Computed values

Formula, Symmetry, Functional, Result
Sr₂Zn₃In₆ intermetallic, No. 189, r²SCAN, mean Bader effective charge Q_B of Sr 1.39 e; mean Bader effective charge Q_B of Zn -0.44 e; mean Bader effective charge Q_B of In -0.24 e
calcium nickel silicide (Ca₃Ni₂Si₄), No. 12, r²SCAN, Drude plasma energy ħΩ_p 3.48 eV; rms electron group velocity at E_F 4.51 ×10⁵ m/s; ρ·λ 19.7 ×10⁻¹⁶ Ω m²; lowest plasma frequency ω_p 2.51 eV; plasma frequency along the direction where it is highest 4.44 eV; product of resistivity and electron mean free path along the most favourable axis 12.5 ×10⁻¹⁶ Ω m²